| compound | symmetry | functional | result |
|---|---|---|---|
| hexagonal B2Bi2O7Sr | #176 | r2SCAN+rVV10 | first-neighbor distance r(B–O) 1.37 angstrom; first-neighbor distance r(Bi–O) 2.16 angstrom; first-neighbor distance r(Sr–O) 2.51 angstrom |
| tetragonal In5Mg3 | #139 | r²SCAN | distance between nearest indium atoms 3.19 angstrom; first-neighbor distance r(Mg–In) 3.19 angstrom |
| monoclinic I6Mn2Pb | #12 | r2SCAN+U+rVV10 | first-neighbor distance r(Mn–I) 2.92 angstrom; first-neighbor distance r(Pb–I) 3.20 angstrom |
| monoclinic Ag3Br2F6Sb | #12 | r²SCAN | first-neighbor distance r(Sb–F) 1.90 angstrom; first-neighbor distance r(Ag–Br) 2.58 angstrom |
| monoclinic C3S2Sc6 | #12 | r²SCAN | first-neighbor distance r(Sc–C) 2.26 angstrom; first-neighbor distance r(Sc–S) 2.62 angstrom |
| Mg2Pd3Cu | P-3m1 | r²SCAN | first-neighbor distance r(Mg–Pd) 2.61 angstrom; first-neighbor distance r(Pd–Cu) 2.67 angstrom |
| KSrRu2O8 | C2/m | r²SCAN | first-neighbor distance r(Ru–O) 1.74 angstrom; first-neighbor distance r(Sr–O) 2.51 angstrom; first-neighbor distance r(K–O) 2.75 angstrom |
| monoclinic CeCs3Sc2Te6 | #12 | r2SCAN+rVV10 | first-neighbor distance r(Sc–Te) 2.98 angstrom; first-neighbor distance r(Ce–Te) 3.17 angstrom; first-neighbor distance r(Cs–Te) 3.68 angstrom |
| monoclinic Li2MgNpS4 | #10 | r²SCAN | first-neighbor distance r(Mg–S) 2.63 angstrom; first-neighbor distance r(Np–S) 2.64 angstrom; first-neighbor distance r(Li–S) 2.65 angstrom |
| orthorhombic F6Re | - | r2SCAN+rVV10 | first-neighbor distance r(Re–F) 1.83 angstrom |
| Li2CeHfSe4 | P2/m | r²SCAN | first-neighbor distance r(Hf–Se) 2.72 angstrom; first-neighbor distance r(Li–Se) 2.72 angstrom; first-neighbor distance r(Ce–Se) 2.94 angstrom |
| orthorhombic CeTe2 | #71 | r2SCAN+rVV10 | distance between nearest tellurium atoms 3.03 angstrom; first-neighbor distance r(Ce–Te) 3.12 angstrom |
| triclinic Ag2BaSSe3V | #1 | r2SCAN+rVV10 | first-neighbor distance r(V–S) 2.20 angstrom; first-neighbor distance r(V–Se) 2.35 angstrom; first-neighbor distance r(Ag–S) 2.48 angstrom; first-neighbor distance r(Ag–Se) 2.56 angstrom; first-neighbor distance r(Ba–S) 3.31 angstrom |
| Cu2PdSi | I-4m2 | r²SCAN | distance between nearest copper atoms 2.60 angstrom; first-neighbor distance r(Cu–Pd) 2.60 angstrom; first-neighbor distance r(Cu–Si) 2.60 angstrom |
| triclinic C20H22Br2I2N8O4S2 | #2 | r2SCAN+rVV10 | first-neighbor distance r(H–N) 1.04 angstrom; first-neighbor distance r(C–H) 1.08 angstrom; first-neighbor distance r(C–N) 1.33 angstrom; distance between nearest carbon atoms 1.37 angstrom; first-neighbor distance r(O–S) 1.45 angstrom; first-neighbor distance r(H–Br) 2.25 angstrom |
| tetragonal Ba4P2Pd | #122 | r2SCAN+rVV10 | first-neighbor distance r(Ba–P) 3.16 angstrom; first-neighbor distance r(Ba–Pd) 3.24 angstrom |
| monoclinic C6H4ClIO2S | #14 | r2SCAN+rVV10 | first-neighbor distance r(C–H) 1.08 angstrom; distance between nearest carbon atoms 1.39 angstrom; first-neighbor distance r(O–S) 1.43 angstrom; first-neighbor distance r(S–Cl) 2.06 angstrom; first-neighbor distance r(C–I) 2.09 angstrom |
| tetragonal Ag4AuLi4 | #139 | r²SCAN | distance between nearest lithium atoms 2.75 angstrom; first-neighbor distance r(Li–Au) 2.79 angstrom; first-neighbor distance r(Ag–Au) 2.80 angstrom |
| triclinic C20H10F8O4 | #2 | r2SCAN+rVV10 | first-neighbor distance r(C–H) 1.08 angstrom; first-neighbor distance r(C–O) 1.22 angstrom; first-neighbor distance r(C–F) 1.34 angstrom; distance between nearest carbon atoms 1.35 angstrom |
| tetragonal Pt4ScSr2Zn3 | #115 | r²SCAN | first-neighbor distance r(Pt–Zn) 2.55 angstrom; first-neighbor distance r(Sc–Pt) 2.66 angstrom; first-neighbor distance r(Sr–Zn) 3.22 angstrom |
| monoclinic AuHgI6Rb2 | #12 | r2SCAN+rVV10 | first-neighbor distance r(Hg–I) 2.68 angstrom; first-neighbor distance r(Au–I) 2.76 angstrom; first-neighbor distance r(Rb–I) 3.70 angstrom |
| rhombohedral O6SeSr3 | #148 | r²SCAN | first-neighbor distance r(Se–O) 1.81 angstrom; first-neighbor distance r(Sr–O) 2.38 angstrom |
| tetragonal AgBiCa2 | #123 | r2SCAN+rVV10 | first-neighbor distance r(Ca–Ag) 3.29 angstrom; first-neighbor distance r(Ca–Bi) 3.29 angstrom |
| monoclinic Ni3Sc8 | #12 | r²SCAN | first-neighbor distance r(Sc–Ni) 2.50 angstrom |
| triclinic C6H9ClN2O6P2 | #2 | r2SCAN+rVV10 | first-neighbor distance r(H–O) 1.01 angstrom; first-neighbor distance r(H–N) 1.02 angstrom; first-neighbor distance r(C–H) 1.08 angstrom; first-neighbor distance r(C–N) 1.34 angstrom; first-neighbor distance r(P–O) 1.50 angstrom; first-neighbor distance r(C–Cl) 1.70 angstrom |
| tetragonal AgPt12Sb3 | #123 | r²SCAN | first-neighbor distance r(Pt–Sb) 2.71 angstrom; distance between nearest platinum atoms 2.81 angstrom; first-neighbor distance r(Pt–Ag) 2.83 angstrom |
| tetragonal AgGePt5 | #123 | r²SCAN | first-neighbor distance r(Pt–Ge) 2.52 angstrom; first-neighbor distance r(Pt–Ag) 2.78 angstrom |
| rhombohedral Fe8ScZr3 | #160 | r²SCAN | distance between nearest iron atoms 2.50 angstrom; first-neighbor distance r(Zr–Fe) 2.92 angstrom; first-neighbor distance r(Sc–Fe) 2.93 angstrom |
| cubic As4Ca3Co4 | #217 | r²SCAN | first-neighbor distance r(Co–As) 2.30 angstrom; first-neighbor distance r(Ca–As) 2.97 angstrom |
| triclinic C14H26MnO20S2 | #2 | r2SCAN+U+rVV10 | first-neighbor distance r(H–O) 0.97 angstrom; first-neighbor distance r(H–C) 1.08 angstrom; first-neighbor distance r(C–O) 1.24 angstrom; distance between nearest carbon atoms 1.38 angstrom; first-neighbor distance r(O–S) 1.46 angstrom; first-neighbor distance r(Mn–O) 2.15 angstrom |
| monoclinic PtTa2Te6 | #12 | r2SCAN+rVV10 | first-neighbor distance r(Pt–Te) 2.67 angstrom; first-neighbor distance r(Ta–Te) 2.77 angstrom |
| ZrMnNi | Imma | r²SCAN | first-neighbor distance r(Mn–Ni) 2.52 angstrom; first-neighbor distance r(Zr–Ni) 2.91 angstrom |